Calculated properties

At the r2SCAN meta-GGA level, a Zn atom (bonded to 4 O; 3.81 Å from the defect) at an O vacancy (charge +2; the missing O was bonded to 2 In and 1 Zn; nearest metals Zn at 2.0 Å, In at 2.5 Å, In at 2.6 Å, Zn at 2.8 Å and Zn at 3.0 Å) in a-InGaZnO$_4$ (cooling rate 270 K/ps) (remark: such values missed their lab check; a learned potential made the glass; includes a lasting rearrangement of the glass) shows a quadrupole coupling C_Q of ⁶⁷Zn of 29.6 MHz and a field-gradient asymmetry η of 0.76.

According to HSE06 on r2SCAN geometries, a Zn atom (bonded to 4 O; 3.82 Å from the defect) at an O vacancy holding one H (charge +1; as H on metal; the missing O was bonded to 1 In and 3 Zn; nearest metals Zn at 1.7 Å, In at 2.1 Å, Zn at 2.2 Å, Zn at 2.5 Å and Zn at 3.1 Å) in amorphous In-Zn mixed oxide with a molar In-to-Zn ratio of 1:3 (remark: such values missed their lab check; a learned potential made the glass) has a quadrupole coupling C_Q of ⁶⁷Zn of -25.3 MHz.